Calculations on ordered PbS0.5Se0.25Te0.25 (Pm) (+1.5% biaxial strain in the (100) plane) with r²SCAN+rVV10 yield a reciprocal of the direction-averaged inverse hole effective mass of 0.346 mₑ, an E(ε) − E(0) of 2.564 meV atom⁻¹ and an average in-plane normal stress (+ tensile, − compressive) of 0.920 GPa. With RPBE, we obtain for a 2D form of ordered W0.5Mo0.5Te2 a reciprocal of the direction-averaged inverse hole effective mass of 0.507 mₑ. With DFT-PBEsol, we obtain for Cd1 Mg1 O3 Zn1 (P3m1) (remark: doubtful) a reciprocal of the direction-averaged inverse hole effective mass of 1.070 mₑ. Calculations on Nb1 O5 Ta1 (P2/m) with DFT-PBE (remark: doubtful) yield a reciprocal of the direction-averaged inverse hole effective mass of 2.101 mₑ. Calculations on F3 In1 (Pm-3m) with BLYP (remark: doubtful) yield a reciprocal of the direction-averaged inverse hole effective mass of 3.323 mₑ. With DFT-PBEsol, we obtain for Al2 La1 O6 Y1 (R3) (on the lattice of YLuAl2O6) a reciprocal of the direction-averaged inverse hole effective mass of 1.895 mₑ. With rev-vdW-DF2, we obtain for ottemannite Sn2S3 (+0.75% shear strain between [010] and [001]) a reciprocal of the direction-averaged inverse hole effective mass of 0.719 mₑ, an E(ε) − E(0) of 0.075 meV atom⁻¹ and a τ of 0.143 GPa. Calculations on O3 Sn1 Sr1 (Cmmm) (on the lattice of SrTiO3) with DFT-PBE (remark: doubtful) yield a reciprocal of the direction-averaged inverse hole effective mass of 0.965 mₑ. Calculations on AlB3N3P (Pmm2) with PBE+D3(BJ) yield a reciprocal of the direction-averaged inverse hole effective mass of 0.786 mₑ. Calculations on Br6 Cs1 Rb1 Sn1 (F-43m) with PBE+D3(BJ) (remark: doubtful) yield a reciprocal of the direction-averaged inverse hole effective mass of 1.154 mₑ. Calculations on wurtzite CuCl (+1.6% uniaxial strain along [1-100], other dimensions held) with GFN1-xTB (tight binding) yield a reciprocal of the direction-averaged inverse hole effective mass of 2.794 mₑ, an E(ε) − E(0) of 1.257 meV atom⁻¹ and a uniaxial tensile stress (negative in compression) of 1.206 GPa. In the lab, unstrained CuCl (F-43m) shows a hole mass of 2.01 m_e (from emission band temperature shift, exciton-electron collision emission). Calculations on ordered Mg0.25Zn0.75S0.75Se0.25 (R3m) (+1% uniaxial strain along [1-100]) with mBJ yield a reciprocal of the direction-averaged inverse hole effective mass of 0.591 mₑ.